According to r2SCAN+rVV10, Bi2MgSr [P4/nmm, No. 129] has a states at the Fermi level per eV per atom of its element (Sr 4d) of 0.35, a states at the Fermi level per eV per atom of its element (Bi 6s) of 0.010 and a states at the Fermi level per eV per atom of its element (Bi 6p) of 0.27.
At the DFT (r2SCAN) level, BiGa2Sr5 [I4/mcm, No. 140] shows a states at the Fermi level per eV per atom of its element (Sr 4d) of 0.32, a states at the Fermi level per eV per atom of its element (Ga 4s) of 0.011, a states at the Fermi level per eV per atom of its element (Ga 4p) of 0.47, a states at the Fermi level per eV per atom of its element (Bi 6s) of 0.003 and a states at the Fermi level per eV per atom of its element (Bi 6p) of 0.077.
According to r2SCAN+rVV10, YbTl3Se3 [P21/m, No. 11] has a states at the Fermi level per eV per atom of its element (Tl 6s) of 0.032, a states at the Fermi level per eV per atom of its element (Tl 6p) of 0.024, a states at the Fermi level per eV per atom of its element (Yb 5d) of 0.019, a states at the Fermi level per eV per atom of its element (Yb 4f) of 1.93 and a states at the Fermi level per eV per atom of its element (Se 4p) of 0.25.
According to DFT (r2SCAN), AgRuBaP [P4/nmm, No. 129] has a states at the Fermi level per eV per atom of its element (Ba 5d) of 0.59, a states at the Fermi level per eV per atom of its element (Ru 4d) of 0.43, a states at the Fermi level per eV per atom of its element (Ag 4d) of 0.025 and a states at the Fermi level per eV per atom of its element (P 3p) of 0.18.